First-principles data

We ran r²SCAN on monoclinic scandium niobium gallium silicide ScNb$_{4}$GaSi$_{3}$ in No. 4 (substrate: sapphire(1-102)) and found that its strain at the best simple match to sapphire(1−102) is 5.9 %.